Simulation summary

Calculations on CsMnS3 (#2) with r2SCAN+rVV10 yield a F_vib including zero-point energy at 50 K of 33 meV atom⁻¹, a F_vib including zero-point energy at 100 K of 27 meV atom⁻¹, a F_vib including zero-point energy at 200 K of 5 meV atom⁻¹, a F_vib including zero-point energy at 298 K of -27 meV atom⁻¹, a F_vib including zero-point energy at 600 K of -169 meV atom⁻¹ and a F_vib including zero-point energy at 1000 K of -416 meV atom⁻¹.